Simulation summary

## Cu$_2$TiS$_2$Te [Imm2]
WC results
remark: doubtful: it includes the strain energy of another functional's geometry
formation energy: -0.55 eV per atom

## SrCa$_4$MgSe$_6$ [C2/m]
SevenNet-0+D3(BJ) (machine-learned potential) results
formation energy: -1.96 eV per atom

## Y4SiO8 [C2/m]
DFT (LDA) results
remark: doubtful: it includes the strain energy of another functional's geometry
formation energy: -3.58 eV per atom

## In$_2$Ga$_2$AlSb$_5$ [C2]
DFT-HSE06 results
formation energy: -0.24 eV per atom